{"formula": "PaMo4O12", "sg": "I4/mmm", "xc": "r²SCAN+U", "total magnetic moment per atom [μ_B/atom]": 0.29}
{"formula": "triclinic C5H10Cl3MoO2", "sg": "P-1, No. 2", "xc": "r²SCAN+rVV10", "b-axis hole effective mass [m_0]": 5.3}
{"formula": "orthorhombic intermetallic ZrRhGa", "sg": "Pnma, No. 62", "xc": "r²SCAN", "main component Vzz of the EFG tensor at Ga [×10²¹ V/m²]": 4.83, "quadrupole asymmetry parameter for gallium": 0.27, "magnitude of the Ga quadrupole coupling constant [MHz]": 20.0, "max. NQR freq. (Ga) [MHz]": 10.1}
{"formula": "orthorhombic Rb2FeTe2 (rubidium iron telluride)", "sg": "Ibam, No. 72", "xc": "r²SCAN+rVV10", "electron band mass [m_0]": 13.00}
{"formula": "orthorhombic KAg2F3 (potassium silver fluoride)", "sg": "Cmc2_1, No. 36", "xc": "r²SCAN", "effective electron mass in the a direction [m_0]": 0.45, "electron mass parallel to the c-axis [m_0]": 0.61, "effective electron mass in the b direction [m_0]": 0.70}
{"formula": "LaSc2P3", "sg": "P-3m1", "xc": "r²SCAN", "magnitude of the Sc quadrupole coupling constant [MHz]": 0.643, "max. NQR freq. (Sc) [MHz]": 0.138}
{"formula": "CsNa2SbO4", "sg": "I-42m", "xc": "r²SCAN", "formation energy per atom [eV/atom]": -1.72}
{"formula": "orthorhombic La2MnTaN5 (lanthanum manganese tantalum nitride)", "sg": "Cmc2_1, No. 36", "xc": "r²SCAN", "total magnetic moment per atom [μ_B/atom]": 0.03}
{"formula": "trigonal AcScIrO6 (actinium scandium iridium oxide)", "sg": "P312, No. 149", "case": "193Ir Mössbauer effect", "xc": "r²SCAN", "δIS (Ir, rel. to Ir metal) [mm/s]": 0.85}
{"formula": "TiNbCP", "sg": "P-3m1", "xc": "r²SCAN", "ρ × λ (worst axis) [×10⁻¹⁶ Ω m²]": 29.0}
{"formula": "monoclinic C14H22O4", "sg": "P2_1, No. 4", "xc": "r²SCAN+rVV10", "average QTAIM atomic volume of C [Å³]": 7.4, "average QTAIM atomic volume of H [Å³]": 6.4, "average QTAIM atomic volume of O [Å³]": 14.2}
{"formula": "ScMgSn4", "sg": "I4/mcm", "xc": "r²SCAN", "interband ε2 at 3 eV": 19, "interband ε2 at 5 eV": 5.8}
{"formula": "Sn4AsTe7", "sg": "P-3m1", "xc": "r²SCAN+rVV10", "remark": "metallic, and in good metals electrons carry most of the heat", "ratio of bulk modulus to shear modulus": 2.84, "longitudinal wave speed cL [km/s]": 2.82, "transverse acoustic velocity [km/s]": 1.38, "average sound velocity [km/s]": 1.55, "TD [K]": 147, "amorphous limit of the lattice thermal conductivity [W/(m·K)]": 0.31}
{"formula": "tetragonal Mg4As2O", "sg": "I4/mmm, No. 139", "xc": "r²SCAN", "mh (∥ ab) [m_0]": 0.57, "hole effective mass along [001] [m_0]": 0.43}
{"formula": "hexagonal CaAuSb (calcium gold antimonide)", "sg": "P6_3mc, No. 186", "xc": "r²SCAN", "lightness (L*)": 81, "a* coordinate in CIELAB color space": -4, "b*": 3, "CIE 1976 a,b chroma": 5}
{"formula": "TiAlB4", "sg": "Immm", "xc": "r²SCAN", "main component Vzz of the EFG tensor at Ti [×10²¹ V/m²]": -1.24, "quadrupole asymmetry parameter for titanium": 0.37, "magnitude of the Ti quadrupole coupling constant [MHz]": 7.41, "max. NQR freq. (Ti) [MHz]": 1.56, "main component Vzz of the EFG tensor at Al [×10²¹ V/m²]": 1.27, "quadrupole asymmetry parameter for aluminum": 0.70}
{"formula": "BaSrTi2O6", "sg": "P4/mmm", "xc": "r²SCAN", "valence-band separation Ev1 − Ev2 [eV]": 0.00}
{"formula": "rhombohedral Sc4Ir2Si (scandium iridium silicide)", "sg": "R-3m, No. 166", "xc": "r²SCAN", "ρ × λ (worst axis) [×10⁻¹⁶ Ω m²]": 29.1}
{"formula": "orthorhombic K6Po2Se", "sg": "Immm, No. 71", "xc": "r²SCAN+rVV10", "a-axis hole effective mass [m_0]": 3.1, "hole effective mass along [001] [m_0]": 21, "b-axis hole effective mass [m_0]": 28}
{"formula": "triclinic C17H12ClNO2", "sg": "P-1, No. 2", "xc": "r²SCAN+rVV10", "valence-band separation Ev1 − Ev2 [eV]": 0.18}
{"formula": "Lu3Ni8Al", "sg": "P63/mmc", "xc": "r²SCAN", "ε1 at 633 nm": -5.7, "optical dielectric constant (imaginary part, 633 nm)": 22}
{"formula": "CrV3S6", "sg": "P6322", "xc": "r²SCAN", "μ0M [T]": 0.21, "spin polarisation at the Fermi level [%]": 53}
{"formula": "rhombohedral C33H33Fe3MoO3P3", "sg": "R3, No. 146", "xc": "r²SCAN+rVV10", "me* (∥ ab) [m_0]": 12, "electron mass parallel to the c-axis [m_0]": 1.6}
{"formula": "monoclinic CaMgTe2O6", "sg": "C2/c, No. 15", "xc": "HSE06", "computed smallest direct band-gap energy Eg,dir [eV]": 4.55, "computed band gap with SOC [eV]": 4.40, "computed smallest direct gap including spin–orbit coupling (SOC) [eV]": 4.54}